Simulation summary

SnAlFe in No. 107, +0.75% biaxial strain in the (001) plane | PBEsol | atomic volume 15.3 Å^3/atom